Formula, System, Functional, Remark, Total energy referenced to the rutile polymorph [meV per formula unit]
α-PbO2-type TiO2 with 1 Al and 1 Sb both substituting for Ti per 16 formula units, "lowest-energy config. found, stress σ = 0", HSE06 on r²SCAN+rVV10 geometries, the same calculation in r2SCAN+rVV10 missed its lab check; these methods wrongly put other TiO2 phases below rutile; the α-PbO2-type cell's phonons weren't tested, 11.3